With HSE, we obtain for Fe on Ga's site next to S on N's site in wurtzite GaN (space group P63mc) (charge +1, spin 5/2, about C3v symmetry, nucleus: Ga with 3 N at 1.91 Å and 1 S at 2.26 Å, 3.75 Å from the atom with the most spin, mean of 3 alike) (remark: the isotropic part lacks core polarization) a ⁶⁹Ga isotropic hyperfine coupling of -2.16 MHz and an anisotropic part (A∥ − a$_{iso}$)/2 of the ⁶⁹Ga hyperfine interaction of 0.61 MHz.

With DD-PBE0 on HSE06 geometries, we obtain for Rh on Ga's site in β-Ga2O3 (space group C2/m) (charge +2, spin 1, on the Ga site with 6 O at a mean 2.00 Å, about Cs symmetry, nucleus: Ga with 4 O at 1.81 to 1.91 Å, 3.41 Å from the atom with the most spin, mean of 2 alike) (remark: the isotropic part lacks core polarization) a ⁶⁹Ga isotropic hyperfine coupling of -14.7 MHz and an anisotropic part (A∥ − a$_{iso}$)/2 of the ⁶⁹Ga hyperfine interaction of 0.82 MHz.

With PBEsol on HSE06 geometries, we obtain for the tellurium–arsenic complex ($\mathrm{Te_{As}}$–$\mathrm{As_{Ga}}$) in gallium monoarsenide (charge 0, spin 1/2, about C3v symmetry, nucleus: Ga with 4 As at 2.44 to 2.45 Å, 7.13 Å from the atom with the most spin, mean of 3 alike) (remark: rough, as it's sensitive to the k-mesh; the isotropic part lacks core polarization) a ⁶⁹Ga isotropic hyperfine coupling of 40.3 MHz and an anisotropic part (A∥ − a$_{iso}$)/2 of the ⁶⁹Ga hyperfine interaction of 1.41 MHz.

With r²SCAN on HSE06 geometries, we obtain for an arsenic-on-gallium substitution in gallium monophosphide (charge -1, spin 1/2, about C3v symmetry, nucleus: Ga with 4 P at 2.35 to 2.37 Å, 3.14 Å from the atom with the most spin, mean of 3 alike) (remark: the isotropic part lacks core polarization; in a test radical the isotropic part was over 25% off the all-electron value) a ⁶⁹Ga isotropic hyperfine coupling of -24.1 MHz and an anisotropic part (A∥ − a$_{iso}$)/2 of the ⁶⁹Ga hyperfine interaction of -1.93 MHz.